Calculated properties

r2SCAN meta-GGA gives Ta2Pd intermetallic (I4/mmm, no. 139) a ΔH_f of -0.22 eV atom⁻¹.